Simulation summary

| crystal | case | method | remark | calculated mean energy of the majority-spin Sb p level in the gap relative to the VBM [eV] | calculated bottom of the Sb p in-gap level in the majority-spin channel, referenced to the valence band maximum [eV] | calculated upper edge of the majority-spin Sb p in-gap level relative to the VBM [eV] | filling fraction of the majority-spin Sb p impurity level within the gap [%] | on-site Sb contribution to the majority-channel Sb p state in the forbidden gap [%] |
|---|---|---|---|---|---|---|---|---|
| ZnSe (F-43m) with Sb on 6.25% of the Se sites (1.4×10²¹ cm⁻³) | periodic array of neutral dopants, at the undoped r2SCAN lattice, no spin-orbit coupling | HSE06 on r2SCAN geometries | not checked against measurements; its carriers are neither clearly free nor bound; the valence band edge is ill-defined | 0.04 | -0.16 | 0.20 | 100 | 38 |